Calculated properties

crystal	symmetry	system	functional	remark	result
gas-phase dissociative electron attachment e⁻ + AlMe(AsH3) → Al(AsH3)⁻ + CH3	-	-	CCSD(T)//ωB97X-D3(BJ)	not checked against measurements	minimum energy thermochemically required for the reaction at 0 K 2.38 eV
H interstitial in amorphous Ga-Zn-O (Ga:Zn = 1:5)	-	-	DD-PBE0	a learned potential made the glass; not checked against measurements	RMS deviation of the transition level E(+1/-1) from its site average (only the hydride considered at q = -1) 0.22 eV
B2(ads) → 2 B(ads) on mixed-terminated (Al/Ni) NiAl(110)	-	-	optB88-vdW//rev-vdW-DF2	the same calculation in rev-vdW-DF2 missed its lab check; the surface itself rearranges; the saddle has no imaginary mode on a rigid slab	ETS − EIS, with the adsorbed reactant as initial state 1.01 eV
the reaction (Cp)* → cyclo[CCHCHCHCH]* + H* on Rh(111) precovered with 9.9 O per nm²	-	1.01 nm² cell	harmonic transition-state theory on rev-vdW-DF2	this method missed its lab check on clean surfaces' barriers; the layer rearranges into a higher form than its reference, and a lower one may exist; the search may have missed a lower arrangement of the layer	200 °C forward rate constant, log10(k/s⁻¹) -1.5; 300 °C forward rate constant, log10(k/s⁻¹) 1.2; 400 °C forward rate constant, log10(k/s⁻¹) 3.1; lg(k_rev/s⁻¹) at 300 °C, site-normalised, unit coverages 10.8
amorphous Ga2O3	-	O atom (of those within 4 Å) whose 1s level changes most at an O vacancy (charge +2)	r2SCAN with half a core hole	such values missed their lab check; a learned potential made the glass; some sites aren't minima in HSE06; some sites include a lasting rearrangement of the glass	normalized first moment of the O K-edge XAS over 528–548 eV (1 eV broadening, energy axis aligned to the experimental ZnO peak, highest of 16 sites) 539.62 eV; site-to-site variation (1σ) in the O K-edge XAS centroid energy across 16 sites 0.19 eV; ΔE_onset at the O K absorption edge (same atom, with defect minus without), mean over 16 sites 0.02 eV; shift of the O K-edge absorption threshold with respect to the same atom in the absence of the defect, minimum across 16 sites -0.43 eV; O K-edge XANES onset shift vs. the same atom without the defect (max of 16 sites) 0.62 eV; 1σ scatter of the energy shift of the O K-edge XAS onset over 16 sites 0.33 eV
amorphous InGaZnO4 (cooled at 3 K/ps)	-	O atom (neighbours Ga at 1.88 Å (which has 4 O), Ga at 1.90 Å (4 O), In at 2.24 Å (5 O), Zn at 2.45 Å (5 O)), defect-free, quenched sample 1, 1 eV broadening, energy scale calibrated to ZnO's measured peak	r2SCAN with half a core hole	not checked against measurements; a learned potential made the glass	cross section at the 1st of 5 maxima in the O K-edge NEXAFS spectrum 1.02 Mb; peak absorption cross section at the oxygen K edge (2nd peak out of 5) 1.04 Mb; photoabsorption cross-section σ at the 3rd of 5 O K-edge peaks 1.03 Mb; photoabsorption cross-section σ at O K-edge peak 4 of 5 0.59 Mb; photoabsorption cross-section σ at O K-edge peak 5 of 5 0.44 Mb
dissociation of Ir(cyclo[C(CHCH3)CHCHCHCH])* into Ir* and cyclo[C(CHCH3)CHCHCHCH]* on the Al/Ir-terminated IrAl(110) surface	-	-	rev-vdW-DF2	a much lower path may exist	iridium-carbon distance in the activated complex (bond being broken) 3.49 Å; imaginary frequency of the transition state (magnitude, rigid slab) 55 cm-1; Q_ads^TS (Bader, net) -1.82 e; ZPE correction to Ea,fwd -0.07 eV
wz-GaN with a cation-site B concentration of 16.7%	-	(0001) film, -1% epitaxial strain, one Ga40B8N48 SQS supercell	GGA-PBEsol	not checked against measurements	a lattice parameter 3.043 Å; lattice constant c 5.071 Å
anatase TiO2 with 2 N for O and 1 O vacancy in 8 formula units	-	lowest arrangement found, stress-free	r2SCAN+rVV10	this method missed its lab check; these methods wrongly put other TiO2 phases below rutile	relative phase energy E − E(rutile) -70.5 meV per formula unit
amorphous In-Ga-O with In:Ga = 1:5	-	O atom (neighbours Ga at 1.82 Å (which has 3 O), Ga at 2.04 Å (5 O), In at 2.14 Å (5 O); 3.03 Å from the defect) at an O vacancy (charge +1; the missing O was bonded to 3 Ga; nearest metals Ga at 1.8 Å, Ga at 2.2 Å, Ga at 2.4 Å, Ga at 3.4 Å and Ga at 3.5 Å)	HSE06 on r2SCAN geometries	a learned potential made the glass; this form is never the stable one in HSE06	s contribution to the local spin moment in the PAW sphere 0.004 electrons; np↑ − np↓ within the atomic PAW sphere 0.057 electrons
clean (0001)-oriented α-Al2O3 surface	-	surface Al atom (bonded to H and 3 O; 0.6 Å above the adsorbate-free surface's top heavy atom; one of 2 alike) beside reacted SiH2 (split into Si (on O) and 2 × H (on Al)), adsorbed at an areal density of 0.73/nm²	PBEsol ΔSCF on r2SCAN+rVV10 geometries	its lab check passed, but had no case like this; its calibration, in a metal, may not carry over; other products may be lower	Al 2p3/2 binding energy (referenced to the vacuum level of the adsorbate-free surface, calibrated to one measured line) 77.73 eV
WC	No. 187	free-standing 0.65 nm diameter [10-10] nanowire, 16 atoms per unit cell, composition W8C8	RPBE on rescaled r2SCAN geometries	functionals differ widely on its moments	smearing-broadened DOS(EF) for an in-gap Fermi level 0.0094 states/(eV atom)
gaseous Fe(CO)4(SMe2)⁺	-	doublet, cation of: tetracarbonyl(dimethyl sulfide)iron	ωB97X-D3(BJ)	-	min. Fe-C distance (centre to ligand) 1.859 Å; max. central atom-ligand distance d(Fe-C) 1.915 Å; distance between the iron and sulfur atoms 2.294 Å; minimum bond angle θ(C–Fe–C) 89 °; largest ∠C–Fe–C 169 °; smallest ∠(C–Fe–S) 90 °
clean (-111)-oriented monoclinic HfO2 surface	-	Si atom (in H6NSi2; bonded to 3 H and N; one of 2 alike) of reacted trisilylamine (split into SiH3 (on O) and H6NSi2 (on Hf)), adsorbed at an areal density of 0.76/nm²	r2SCAN ΔSCF on r2SCAN+rVV10 geometries	its lab check passed, but had no case like this; other products may be lower	Si 2p3/2 binding energy (referenced to the vacuum level of the adsorbate-free surface, calibrated to one measured line) 105.99 eV
bare tetragonal W2N(001), of the β-Mo2N type	-	surface W atom (bonded to 2 N; 0.4 Å below the surface's top heavy atom; one of 8 alike)	RPBE ΔSCF on r2SCAN+rVV10 geometries	its lab check passed, but had no case like this; the surface is metastable, as it has a lower form; its calibration, in a metal, may not carry over	tungsten 4f7/2 electron binding energy below the Fermi level after calibration against a single experimental peak 31.69 eV
bare Ru(0001) slab	-	reaction [C2H3O2]* + Ru(C6H6)(chd) → [C2H3O2]Ru(C6H6)* + chd (Ru(C6H6)(chd) = (benzene)(1,3-cyclohexadiene)ruthenium) at a full inhibitor layer of acetic acid (bound by AcOH → C2H3O2* + ½ H2; 7.6 per nm²), 1.57 nm² periodic slab, gas held at 10 Pa	transition-state theory on rev-vdW-DF2//r2SCAN+rVV10	not checked against measurements; from a constrained structure, not a true saddle; the true top may be higher; with estimated vibrations	activation energy of the reaction from the adsorbed state, from the local Arrhenius slope at 250 °C 2.99 eV; base-10 logarithm of the unimolecular rate constant from the adsorbed state in s⁻¹ at 250 °C -15.9; log10 of the reaction probability per surface collision at 250 °C -31.6